When ordered WS₀.₇₅Se₁.₂₅ (P3m1, No. 156) ((0001)-plane biaxial strain: +2%, cell clamped out of plane) is calculated with HSE06@PBE, the calculated band-gap energy is 0.78 eV.